| Crystal | System | Theory | Remark | Result |
|---|---|---|---|---|
| clean Si(111)-(2×2) adatom reconstruction | reaction GeH3C4H9(g) → GeH2C4H9* + H* (dissociative adsorption; GeH2C4H9 goes to the Si adatom and H to the Si rest atom) at an adatom and the nearest rest atom (bare Si and bare Si), slab model with a 1.54 nm² lateral cell | HSE06-D3(BJ)//r2SCAN+rVV10 | not checked against measurements | adsorption energy before reaction (negative if bound) -0.70 eV; reaction energy (from the separated reactants to the product) -2.43 eV |
| H-covered Ge(110) with one adatom bound to each topmost Ge | etch step (*Ge)(*GeH)2Ge(OH) + H2O(g) → (*GeH)2Ge(OH)2 + *GeH (H2O breaking the Ge-Ge back bond), simulation box with 1.36 nm² in-plane area | HSE06-D3(BJ)//r2SCAN+rVV10 | not checked against measurements | adsorption energy before reaction (negative if bound) -0.34 eV; reaction energy (from the separated reactants to the product) 0.46 eV |
| a-SiO₂ with 4.1 F/nm² | ligand transfer F* + NbCl5 → Cl* + NbFCl4, which hands Cl to a top Si atom (originally bonded to 3 O and 1 F), periodic surface cell, 1.45 nm² in area | r2SCAN+rVV10 | not checked against measurements; one patch of a glass that a learned potential made; the surface is metastable, as it has a lower form | adsorption energy before reaction (negative if bound) -0.70 eV; reaction energy (from the separated reactants to the separated products) 0.33 eV; reaction energy (from the separated reactants to the adsorbed products, before desorption) -0.14 eV; desorption energy of the gaseous product 0.47 eV |